DFT results

Compound & Space group & Case & Functional & Remark & Result \\
\hline
WV2O6 & P42/mnm & (001) surface, 4.3 Å film & PBEsol+DMFT & - & maximum long-time d-shell magnetic moment in the paramagnetic phase 1.873 μ_B; max. instantaneous d moment 2.142 μ_B \\
(100) Sr$_2$Cu$_2$CoO$_2$Se$_2$ surface & I4/mmm & 7.8 Å thick & PBEsol+DMFT & - & maximum long-time d-shell magnetic moment in the paramagnetic phase 2.688 μ_B; max. instantaneous d moment 2.744 μ_B \\
Ti$_2$ZnAl$_2$Ga & P2/m & - & PBEsol+DMFT & - & maximum long-time d-shell magnetic moment in the paramagnetic phase 0.132 μ_B; max. instantaneous d moment 1.653 μ_B; quasiparticle mass enhancement 1.148 \\
V$_2$Ni$_3$ & Cmcm & - & PBEsol+DMFT & - & maximum long-time d-shell magnetic moment in the paramagnetic phase 0.604 μ_B; max. instantaneous d moment 1.996 μ_B; quasiparticle mass enhancement 1.647 \\
(110) FePdNi$_4$ surface & C2/m & 6.4 Å thick & PBEsol+DMFT & - & maximum long-time d-shell magnetic moment in the paramagnetic phase 2.739 μ_B; max. instantaneous d moment 2.891 μ_B \\
Ti$_2$Co$_3$Ir$_3$ & R-3m & - & PBEsol+DMFT & - & maximum long-time d-shell magnetic moment in the paramagnetic phase 0.389 μ_B; max. instantaneous d moment 1.583 μ_B; quasiparticle mass enhancement 1.440 \\
La$_2$Cr$_2$CSi$_2$ & I4/mmm & Sb$_{Si}$, Sb doping level: 25% & PBEsol+DMFT & - & maximum long-time d-shell magnetic moment in the paramagnetic phase 0.703 μ_B; max. instantaneous d moment 2.054 μ_B \\
Cr$_2$AsPS$_8$ & Cm & - & PBEsol+DMFT & - & maximum long-time d-shell magnetic moment in the paramagnetic phase 3.090 μ_B; max. instantaneous d moment 3.301 μ_B \\
BaCaSrFeO$_6$ & I-4 & - & PBEsol+DMFT & - & maximum long-time d-shell magnetic moment in the paramagnetic phase 2.392 μ_B; max. instantaneous d moment 2.814 μ_B \\
Mn$_2$Cr$_3$AlSe$_8$ & R-3m & - & PBEsol+DMFT & - & maximum long-time d-shell magnetic moment in the paramagnetic phase 4.753 μ_B; max. instantaneous d moment 4.781 μ_B \\
anti-CdI2-type dititanium oxide & P-3m1 & As$_{Ti}$, 1 in every 18 substituted & PBEsol+DMFT & - & maximum long-time d-shell magnetic moment in the paramagnetic phase 0.168 μ_B; max. instantaneous d moment 1.583 μ_B \\
Sc$_2$Rh$_4$ZnSn & R-3m & Al$_{Zn}$, 1 in every 4 substituted & PBEsol+DMFT & - & maximum long-time d-shell magnetic moment in the paramagnetic phase 0.048 μ_B; max. instantaneous d moment 1.158 μ_B \\
(110) RuCoGa$_2$ surface & Fm-3m & 4.1 Å thick & PBEsol+DMFT & - & maximum long-time d-shell magnetic moment in the paramagnetic phase 1.348 μ_B; max. instantaneous d moment 1.727 μ_B; quasiparticle mass enhancement 3.747 \\
Rh2In3 & - & (0001) film, about 11 Å thick, with Al for the outermost In & PBEsol+DMFT & - & maximum long-time d-shell magnetic moment in the paramagnetic phase 0.042 μ_B; max. instantaneous d moment 1.117 μ_B; quasiparticle mass enhancement 1.063 \\
ruthenium(III) iodide (RuI$_3$) & P6$_3$/mcm & - & PBEsol+DMFT & - & maximum long-time d-shell magnetic moment in the paramagnetic phase 0.352 μ_B; max. instantaneous d moment 1.455 μ_B \\
Fe$_3$Al$_4$ & I4/mmm & - & PBEsol+DMFT & - & maximum long-time d-shell magnetic moment in the paramagnetic phase 1.119 μ_B; max. instantaneous d moment 1.980 μ_B; quasiparticle mass enhancement 2.709 \\
(001) CrAl$_{12}$ surface & Im-3 & 7.5 Å thick & PBEsol+DMFT & - & maximum long-time d-shell magnetic moment in the paramagnetic phase 1.284 μ_B; max. instantaneous d moment 2.357 μ_B; quasiparticle mass enhancement 1.546 \\
CdRh2O4 & Fd-3m & neutral Rh vacancy, 28-atom cell & PBEsol+DMFT & - & maximum long-time d-shell magnetic moment in the paramagnetic phase 0.395 μ_B; max. instantaneous d moment 1.299 μ_B \\
TmNiSb & F-43m & - & PBEsol+DMFT & - & maximum long-time d-shell magnetic moment in the paramagnetic phase 0.021 μ_B; max. instantaneous d moment 0.950 μ_B \\
Ti$_2$Cu$_3$Ga & P2/m & - & PBEsol+DMFT & - & maximum long-time d-shell magnetic moment in the paramagnetic phase 0.486 μ_B; max. instantaneous d moment 1.714 μ_B; quasiparticle mass enhancement 1.336 \\
CuFeCo$_4$Se$_8$ & I-4m2 & V$_{Se}$ (q = 0) (next to 3 Co and 1 Fe), 28 atoms per supercell & PBEsol+DMFT & not the ground state & maximum long-time d-shell magnetic moment in the paramagnetic phase 2.969 μ_B; max. instantaneous d moment 3.059 μ_B \\
Fe$_2$NiZnN & P4/mmm & Ni$_{Zn}$ (q = 0), 30 atoms per supercell & PBEsol+DMFT & - & maximum long-time d-shell magnetic moment in the paramagnetic phase 1.814 μ_B; max. instantaneous d moment 2.329 μ_B \\
(110) MnNi$_2$Ga$_3$ surface & P4/mmm & 7.7 Å thick & PBEsol+DMFT & - & maximum long-time d-shell magnetic moment in the paramagnetic phase 3.499 μ_B; max. instantaneous d moment 3.650 μ_B \\
Co$_5$Ni$_3$Ag$_2$ & P3m1 & Rh$_{Co}$ (site 5 of 5), Rh doping level: 20% & PBEsol+DMFT & - & maximum long-time d-shell magnetic moment in the paramagnetic phase 1.566 μ_B; max. instantaneous d moment 1.863 μ_B \\
CuClI & P-1 & (100) surface, 8.1 Å film & PBEsol+DMFT & - & maximum long-time d-shell magnetic moment in the paramagnetic phase 0.018 μ_B; max. instantaneous d moment 0.288 μ_B \\
NbSi$_7$C$_8$ & P-4m2 & Ge$_{Si}$ (site 3 of 3), 1 in every 14 substituted & PBEsol+DMFT & - & maximum long-time d-shell magnetic moment in the paramagnetic phase 0.351 μ_B; max. instantaneous d moment 1.636 μ_B \\
titanium monofluoride (TiF) & R-3m & - & PBEsol+DMFT & - & maximum long-time d-shell magnetic moment in the paramagnetic phase 0.079 μ_B; max. instantaneous d moment 1.552 μ_B; quasiparticle mass enhancement 1.245 \\
Sc$_3$PdAg$_3$O$_8$ & C2/m & Cu$_{Ag}$ (site 2 of 2), 1 in every 6 substituted & PBEsol+DMFT & - & maximum long-time d-shell magnetic moment in the paramagnetic phase 0.033 μ_B; max. instantaneous d moment 1.118 μ_B \\
Ti4SiC2S & P-6m2 & - & PBEsol+DMFT & - & maximum long-time d-shell magnetic moment in the paramagnetic phase 0.080 μ_B; max. instantaneous d moment 1.561 μ_B; quasiparticle mass enhancement 1.103 \\
Sc3RuPt2 & P-3m1 & (10-10) surface, 3.9 Å film & PBEsol+DMFT & - & maximum long-time d-shell magnetic moment in the paramagnetic phase 0.079 μ_B; max. instantaneous d moment 1.469 μ_B; quasiparticle mass enhancement 1.039 \\
(110) TiTaFeCo surface & F-43m & 6.3 Å thick & PBEsol+DMFT & - & maximum long-time d-shell magnetic moment in the paramagnetic phase 0.521 μ_B; max. instantaneous d moment 1.798 μ_B; quasiparticle mass enhancement 1.406 \\
monoclinic manganese metagermanate & - & - & PBEsol+DMFT & not the ground state & maximum long-time d-shell magnetic moment in the paramagnetic phase 4.862 μ_B; max. instantaneous d moment 4.876 μ_B \\